Computed values

1. Ti(C5Me5)(OMe)3 adsorbed on α-cristobalite SiO2(101) with 4.9 single silanols per nm², molecularly adsorbed at 0.61 per nm²: rev-vdW-DF2//r²SCAN+rVV10 (remark: the same calculation in r2SCAN+rVV10 missed its lab check) binding energy to the surface (negative if bound) -1.14 eV